Calculated properties

Formula  Symmetry  Case  Theory  Surface energy [J/m²]
Ir-Al compound IrAl3  P63/mmc, #194  (11-20) slab  r²SCAN  1.37
magnesium nickel phosphide MgNi3P2  C2/m, #12  (100) slab, no spin  r²SCAN  1.36
sodium platinum antimonide Na2Pt4Sb3  Cmce, #64  (110) slab  r²SCAN  0.69
nickel rhodium boride NiRhB  Pnma, #62  (110) slab, no spin  r²SCAN  2.39
nickel palladium silicide NiPdSi2  Pmc21, #26  (120) slab, no spin  r²SCAN  1.53
Sc-Ag-Sn compound ScAgSn2  P4/mmm, #123  (111) slab  r²SCAN  0.62
cesium mercury telluride Cs2HgTe  Fm-3m, #225  (111) slab  r²SCAN+rVV10  0.25
barium lanthanum oxide Ba2LaO3  Immm, #71  (001) slab  r²SCAN  0.48
radium molybdenum oxide RaMo3O10  P21/c, #14  (100) slab  r²SCAN  0.22
vanadium aluminum germanide V6AlGe  P4/mmm, #123  (111) slab  r²SCAN  2.39
iron cobalt germanide Fe4CoGe  P4/mmm, #123  (001) slab  PBEsol  1.96
Hf-Co-Cu compound Hf3Co8Cu  R3m, #160  (11-20) slab  r²SCAN  2.47
Li-Mg-Ga compound LiMg3Ga3  C2/m, #12  (001) slab  r²SCAN  0.60
SrSnGeO5  C2/c  (100) surface  r²SCAN  0.70
ZnGaSbTe (11-20)  R3m, #160  -  r²SCAN+rVV10  0.57
chalcopyrite BeGeAs2 (211)  -  -  r²SCAN+rVV10  1.16
GdGaO3  Pnma  (100) surface  r²SCAN  1.38
Hf-Zr-Pb compound Hf2ZrPb  Cmcm, #63  (001) slab  r²SCAN  1.51
Ca3Al3TaSi2O14  P321  (20-21) surface  r²SCAN  1.40
radium tantalum oxide Ra5Ta4O15  P-3m1, #164  (0001) slab  r²SCAN  0.58
calcium thallium aluminum oxide Ca7Tl2AlO2  Cmmm, #65  (100) slab  r²SCAN+rVV10  0.89
titanium aluminum carbide Ti3AlC4  Pm-3m, #221  (100) slab  r²SCAN  1.61
dysprosium tantalum nitride DyTaN2  Pnma, #62  (102) slab  r²SCAN  2.17
Co19Si8B4 (010)  C2, #5  -  r²SCAN  2.55